Calculated properties

According to LAK on r2SCAN geometries, an In atom (bonded to 4 O; to 5 O without the defect; 2.64 Å from the defect) at an O vacancy (charge +2; the missing O was bonded to 4 In; nearest metals In at 2.2 Å, In at 2.5 Å, In at 2.5 Å, In at 2.6 Å and In at 3.1 Å) in amorphous oxide with a metal composition of In:Ga:Zn = 4:1:1 (remark: such values missed their lab check, which had only other elements; a learned potential made the glass) has a nuclear quadrupole interaction constant C_Q(¹¹⁵In) of -274 MHz.